Task: estimate the PBEsol result for tetragonal MgAg2SiSe4 [#82].
Answer: mean electron effective mass 0.13 m_e

Q: What does PBEsol give for orthorhombic GaAlAsSb [#25] (cell parameters taken from GaAlPSb) (remark: doubtful: the gap is so narrow that the bands may be inverted)?
A: The mean electron effective mass is 0.12 m_e.

Q: What does r2SCAN give for chalcopyrite magnesium silicon nitride?
A: The mean electron effective mass is 0.42 m_e.

Q: What does PBEsol give for CdZn2S2Se [P3m1] (+2.4% biaxial strain in the (0001) plane)?
A: The mean electron effective mass is 0.11 m_e.

Q: What does PBE+D3(BJ) give for tetragonal SnMgO2 [#99]?
A: The mean electron effective mass is 0.51 m_e.

Task: estimate the r2SCAN result for rhombohedral silver aluminium oxide [#160].
Answer: mean electron effective mass 0.35 m_e

Q: What does PBE give for tetragonal ZnMnF4 [#123]?
A: The mean electron effective mass is 0.43 m_e.

Task: estimate the PBE result for cubic Al3GaAs4 [#215] (biaxially strained by +4.5% in the (111) plane, cell otherwise fixed).
Answer: mean electron effective mass 0.05 m_e